Crystal & Space group & Method & Result \\
\hline
BiAgCaBa & No. 216 & WC & formation energy -0.6 eV per atom \\
GaNi$_{2}$Zn & No. 123 & DFT (PBEsol) & mean atomic volume 12 Å³/atom \\